Q: What does HSE06 on r²SCAN geometries give for an O atom (bonded to 3 In; to 4 In without the defect; 3.21 Å from the defect) at an O vacancy (charge 0; the missing O was bonded to 2 In and 2 Zn; nearest metals In at 1.6 Å, In at 1.9 Å, Zn at 2.4 Å, Zn at 3.1 Å and Ga at 3.6 Å) in low-density amorphous structure of InGaZnO4 at 5.53 grams per cubic centimetre (remark: such values missed their lab check; a learned potential made the glass)?
A: The quadrupole coupling C_Q of ¹⁷O is 2.97 MHz.